Calculated properties

HSE12s gives V3Ru5 [#55] a density of states N(E) averaged over approximately EF ± 0.4 eV of 0.319 states/eV per atom.